{"compound": "tetragonal CsRb4Ca2As3", "space_group": "I4/mmm", "method": "RPBE", "remark": "doubtful: it includes the strain energy of another functional's geometry", "mixing enthalpy with respect to I4/mmm Rb5Ca2As3 and I4/mmm Cs5Ca2As3 [meV/atom]": 3.483}